Simulation summary

According to LDA, BiCoTe (P2/m) (+1.2% uniaxial strain along [100]) has a density of states N(E) averaged over approximately E_F ± 0.2 eV of 0.568 states/eV per atom.
According to PBEsol, a sheet of ordered Hf₀.₇₅Zr₀.₂₅Se₁.₇₅Te₀.₂₅ (+1.2% biaxial strain in its plane) has an E_vac − E_CBM of 5.05 eV.
According to r2SCAN, aluminium niobate (Cmmm) has a hole conductivity effective mass (directional harmonic mean) of 1.679 m0.
At the r2SCAN level, Y3TiO6 (P-62m) shows a density of states N(E) averaged over approximately E_F ± 0.2 eV of 0.401 states/eV per atom, a spin polarization ratio near the Fermi energy of 82.02 % and a largest local magnetic moment (spin contribution) of 0.665 Bohr magnetons.